Simulation summary

With r2SCAN+rVV10, we obtain for the HF/α-Al$_2$O$_3$(0001) adsorption system (2.9 molecules nm⁻², initially clean surface) (1.37 nm² surface cell) (remark: from a provisional projection) a mean F-Al ICOHP (added F bonded to 1 Al) of -7.81 eV and a mean F-Al bond order ICOBI (added F bonded to 1 Al) of 0.66.
Calculations on SiI/Mo(110) with rev-vdW-DF2 yield a net Bader charge on the adsorbate of -0.38 e, a work function change on adsorption (one adsorbate per 1.12 nm²) of 0.22 eV and a highest harmonic wavenumber of the adsorbate of 450 cm-1.
Calculations on the reaction Ru(EtCp)* + H2 → RuH(EtCp)* + H* (with that H on an atom that held the fragment) on amorphous SiO2 with 4.1 OH per nm², carrying the product of O-H* + Ru(EtCp)(dmpd) → O-Ru(EtCp)* + Hdmpd (A = 1.45 nm², P = 10 Pa) with transition-state theory on rev-vdW-DF2//r2SCAN+rVV10 (remark: not checked against measurements; one patch of a glass that a learned potential made; the precursor's own reaction is doubtful; the product can fall back, so it assumes a further step that takes 1 s; the product is barely a minimum; the reference surface isn't in its lowest form; the reference surface relaxed to a lower form; the slab has a lower form) yield a log10 of the net rate per site in s⁻¹, ignoring competing reactions (150 °C) of -17.6, a log10 of the net rate per site in s⁻¹, ignoring competing reactions (250 °C) of -16.3, a log10 of the net rate per site in s⁻¹, ignoring competing reactions (350 °C) of -15.4 and a log10 of the net rate per site in s⁻¹, ignoring competing reactions (450 °C) of -14.7.
With transition-state theory on rev-vdW-DF2//r2SCAN+rVV10, we obtain for the reaction MoCl5 → MoCl4* + Cl* at a full inhibitor layer of aniline (bound by aniline + OH* → C6H6N* + H2O; 4.2 per nm²) on amorphous HfO$_2$ with 6.7 OH/nm² (A = 1.19 nm², P = 10 Pa) (remark: not checked against measurements; an unconfirmed saddle; one patch of a glass that a learned potential made; the adsorbed precursor is ionized, so this holds only at about one per cell; with estimated vibrations) a log10 of the rate constant of the reaction from the adsorbed state in s⁻¹ (400 °C) of -4.7.
With LAK on r2SCAN geometries, we obtain for an O atom (bonded to 3 Ga at 1.84 to 2.01 Å) in am-Ga$_2$O$_3$ (melt-quench model no. 4, without defects) (remark: such values missed their lab check; a learned potential made the glass) a quadrupole coupling C_Q of ¹⁷O of 5.49 MHz.
With r2SCAN+rVV10, we obtain for the band of the bend of SiH bonded to two C and Si (the lower in wavenumber of 2 such; one mode per cell) at the reacting site after the step CH3(g) + H* → CH4(g) (at a surface Si atom) on H-covered 3C-SiC(001)-2×1 (cell area 1.5 nm²) (remark: not checked against measurements; the product may have lower forms; less sure, as it couples to atoms that were held) an infrared intensity (per cell, field normal to the surface) of 0.3 km/mol.
Calculations on CaCdGe [P-62m] (DFT-r2SCAN optimised crystal structure) with PBEsol + Boltzmann transport with a constant mean free path (remark: the same calculation in r2SCAN missed its lab check) yield an apparent carrier density from the size of the mean Hall coefficient at 295 K of 0.130 ×10²² cm⁻³ and a Hall mobility at 295 K per nm of mean free path of 4.54 cm²/(V s).
With B2GP-PLYP-D3(BJ)//ωB97X-D3(BJ), we obtain for the gas-phase electron-impact dissociative ionization e + CuF(OH) → CuF⁺ + OH + 2e (remark: not checked against measurements) a thermochemical threshold energy at 0 K of 13.16 eV.
Calculations on an O atom (bonded to 2 In and 1 Ga; 2.86 Å from the defect) at an O vacancy (charge 0; the missing O was bonded to 2 Ga and 1 Zn; nearest metals Zn at 1.5 Å, Ga at 1.5 Å, Ga at 2.6 Å, In at 3.3 Å and In at 3.8 Å) in amorphous InGaZnO4 of low density (5.24 g/cm³) with r²SCAN (remark: such values missed their lab check; a learned potential made the glass; includes a lasting rearrangement of the glass; the sign means little, as η is near 1) yield a quadrupole coupling C_Q of ¹⁷O of 2.92 MHz and a field-gradient asymmetry η of 0.90.
With r2SCAN+rVV10, we obtain for Si-substituted Pca2₁ ZrO$_2$, 6.25% of cation sites (coherently strained (111) film, 0% biaxial, disorder represented by one Zr$_{30}$Si$_2$O$_{64}$ quasirandom cell, single ferroelectric domain, 1-axis long, 3-axis parallel to the fluorite-referenced polarization) (remark: not checked against measurements) a piezoelectric constant e33 of -1.60 C/m², a piezoelectric constant e31 of -1.52 C/m², a piezoelectric constant e32 of -1.61 C/m², a piezoelectric constant e15 of -0.26 C/m² and a piezoelectric constant e24 of 0.88 C/m².
With rev-vdW-DF2, we obtain for the reaction AlH2(N(CH3)3)* → AlH2* + N(CH3)3* on Rh(111) a Al-N distance in the transition state (breaking bond) of 3.28 Å, a magnitude of the transition state's imaginary frequency (rigid slab) of 66 cm-1, a net Bader charge on the adsorbate in the transition state of 1.09 e and a zero-point correction to the forward barrier of -0.08 eV.
With r2SCAN+rVV10, we obtain for Yb-substituted polar orthorhombic HfO$_2$ with Yb on 18.8% of cation sites and 4.69% of the O sites vacant to compensate it (unstressed, one Hf$_{26}$Yb$_6$O$_{61}$ special quasi-random structure, single-domain, long axis labelled 1, positive 3 along the polarization relative to the fluorite parent phase) (remark: not checked against measurements; the polar phase is strongly distorted; a more distorted form of the stress-free polar phase is lower) an elastic constant C11 of 325 GPa, an elastic constant C22 of 417 GPa, an elastic constant C33 of 406 GPa, an elastic constant C23 of 138 GPa, an elastic constant C13 of 102 GPa and an elastic constant C12 of 135 GPa.
With transition-state theory on HSE06-D3(BJ)//r2SCAN+rVV10, we obtain for the reaction O-H* + Hf(NMe2)4 → O-Hf(NMe2)3* + HNMe2 (Hf(NMe2)4 = tetrakis(dimethylamido)hafnium) at a full inhibitor layer of butanethiol (bound by BuSH + OH* → C4H9S* + H2O; 3.1 per nm²) on amorphous Ta$_2$O$_5$ with 4.7 OH/nm² (A = 1.27 nm², P = 10 Pa) (remark: not checked against measurements; from a constrained structure, not a true saddle; one patch of a glass that a learned potential made; the slab has a lower form; with estimated vibrations) a log10 of the rate constant of the reaction from the adsorbed state in s⁻¹ (250 °C) of 5.4.
Calculations on one Pd atom on free-standing monolayer 1H-WSe2 with two neighbouring empty Se columns (where it lands, in a periodic sheet of 77 atoms) with r2SCAN+rVV10 yield a highest filled level relative to the vacuum (on the atom's side) of -5.26 eV and a lowest empty level relative to the vacuum (on the atom's side) of -4.40 eV.
Calculations on the gas-phase reaction Ni(MeCp)(allyl) → Ni(allyl) + MeCp with CCSD(T)//PBE0-D3(BJ) (remark: not checked against measurements; a large T1 diagnostic) yield a bond dissociation enthalpy at 298 K of 440.1 kJ/mol.
Calculations on the aqueous conversion of [HfCl3(OH)(H2O)2] (octahedral, singlet) to [HfCl3(OH)(H2O)3] (pentagonal bipyramidal, singlet) (equation balanced using liquid H2O) with ωB97M-V/SMD//B3LYP-D4 with 12 explicit outer waters and a learned potential's vibrations (remark: not checked against measurements; unsure by about 10 kJ/mol) yield a standard Gibbs energy change at 25 °C of 19.0 kJ/mol.
Calculations on CHOH/Ru(0001) with rev-vdW-DF2 (remark: some starts fell apart, so it may be short-lived) yield a shortest bond from adsorbate C to surface Ru of 2.06 Å, a shortest bond from adsorbate O to surface Ru of 2.21 Å, a C-H bond length within the adsorbate of 1.10 Å, a C-O bond length within the adsorbate of 1.48 Å and a O-H bond length within the adsorbate of 0.98 Å.
Calculations on the reaction [CHO2]* + HfCp(NMe2)3 → NMe2* + [CHO2]Hf(C5H5)(NMe2)2* (HfCp(NMe2)3 = (cyclopentadienyl)tris(dimethylamido)hafnium) at a full inhibitor layer of HCOOH (bound by HCOOH → CHO2* + ½ H2; 7.4 per nm²), less one molecule per cell, on clean W(110) surface (A = 1.48 nm², P = 10 Pa) with transition-state theory on r2SCAN+rVV10 (remark: not checked against measurements; an unconfirmed saddle; with estimated vibrations) yield a log10 of the prefactor of the reaction from the adsorbed state in s⁻¹ (250 °C) of 8.2 and a log10 of the rate constant of the reaction from the adsorbed state in s⁻¹ (250 °C) of -16.2.
Calculations on the TS for the homogeneous vapor-phase exchange of ligands that converts SiHCl$_3$ and Al(C$_2$H$_5$)$_3$ into SiCl$_3$CH$_2$CH$_3$ and AlH(C$_2$H$_5$)$_2$ (on the singlet surface) with ωB97X-D3(BJ) yield a Al-H distance (forming bond) of 1.73 Å and a Al-H Mayer bond order (forming bond) of 0.38.
Calculations on the hop of a host Si atom into an adjacent Si vacancy in ScSi [Cmcm] (migration path of 3.99 Å, initial-to-final site vector (-1, 0, 0) in crystal coordinates) with PBEsol (remark: not checked against measurements; not relaxed in its magnetic state) yield an energy barrier of 4.02 eV.
With PBEsol + Boltzmann transport, we obtain for atomically smooth, adsorbate-free Si-terminated RhSi(100) with the MnP structure (surface termination: first layer 0.73 Å above second layer ((Si)), primitive in-plane cell) (remark: the same calculation in r2SCAN missed its lab check on pure metals) a diffuseness 1 - p of electron scattering (share of drift momentum lost, 0 if specular) of 0.766, an added resistivity times thickness per surface of a thick film (averaged over current directions) of 19.11 μΩ cm nm, an added resistivity times thickness per surface of a thick film (current along [010]) of 7.89 μΩ cm nm, an added resistivity times thickness per surface of a thick film (current along [001]) of 30.37 μΩ cm nm, a diffuseness 1 - p of electron scattering (share of drift momentum lost, 0 if specular) (before relaxation) of 0.801 and an added resistivity times thickness per surface of a thick film (if it were fully diffuse) of 24.96 μΩ cm nm.
With LDA + Kubo-Greenwood on PBEsol geometries, we obtain for randomly placed Si atoms on Ni sites in Ni2Si [Pnma] (3.1 per 100 lattice sites, or 5% of the Ni sites, atoms at rest, averaged over directions) (remark: not checked against measurements) a residual resistivity of 42.5 μΩ cm and a residual resistivity per defect concentration of 14 μΩ cm per % of sites.
With r2SCAN+rVV10, we obtain for one Kr atom in HfSiO$_4$ in non-crystalline form (site of lowest insertion energy in one supercell, nearest atom of the unperturbed glass 2.59 Å from its center, tightest contact Kr–O 2.82 Å, thermal motion neglected) (remark: a learned potential made the glass) a harmonic wavenumber of the guest with the glass held still (highest mode) of 130 cm-1, a harmonic wavenumber of the guest with the glass held still (2nd highest mode) of 70 cm-1 and a harmonic wavenumber of the guest with the glass held still (3rd highest mode) of 60 cm-1.
With scalar-relativistic MP2, we obtain for an isolated pair of neutral Ga and Sb atoms (lowest electronic state found, relative to the separate atoms) (remark: not checked against measurements) an interaction energy (2.4 Å apart) of -1.343 eV.